optB88-vdW//rev-vdW-DF2 gives *CH3C(C)C(CH)CH3 + *O → *CH3C(C)C(C)CH3 + *OH on Ru(0001) (remark: not checked against measurements) a reaction energy E_rxn, non-interacting separate adsorbates of 0.46 eV.
ωB97M-V/SMD//B3LYP-D4 with no outer waters gives the [RuF3(OH)(H2O)2]⁻ anion in water (oct., spin mult. 2) an energy of the highest occupied molecular orbital of -8.248 eV, an E_LUMO (possibly a diffuse state) of 0.661 eV, a continuum solvation free energy ΔG_solv of -378.9 kJ/mol and a dipole moment relative to the centre of mass of 2.72 D.
optB88-vdW//rev-vdW-DF2 predicts that the reaction Ir(EtCp)(cod)* → Ir(cyclo[CCH2CH2CHCHCH2CH2CH])(EtCp)* + H* on Si-terminated IrSi(011) (axes b < a < c) (cod: 1,5-cyclooctadiene) (remark: the same calculation in rev-vdW-DF2 missed its lab check; the barrier may be too low, as DFT didn't follow the whole path; the barrier may be far too high, as the path may not begin at the reactant's lowest pose) has an intrinsic activation energy of the surface step, from the adsorbed reactant of 0.37 eV and a transition-state energy relative to the gas-phase reactant of -1.13 eV.
r²SCAN+rVV10//rev-vdW-DF2 predicts that cyclo[CH2CH2CH2CHCH](ads) on Rh(211) (remark: the same calculation in rev-vdW-DF2 missed its lab check on binding energies; the slab's lower magnetic state isn't used) has a Gibbs adsorption energy within the harmonic approximation at 200 °C and 10 Pa of -0.90 eV, a Gibbs adsorption energy within the harmonic approximation at 300 °C and 10 Pa of -0.64 eV and a Gibbs adsorption energy within the harmonic approximation at 400 °C and 10 Pa of -0.37 eV.